Simulation summary

1. HfMoN2 (P-6m2), +1% biaxial strain in the (11-20) plane: DFT-PBEsol lattice constant a 2.995 Å, lattice constant c 5.566 Å, density 11.73 g/cm³, mean distance to the nearest neighbour 2.182 Å, shortest distance from Hf to its first shell of neighbours 2.264 Å, longest distance from Hf to its first shell of neighbours 2.271 Å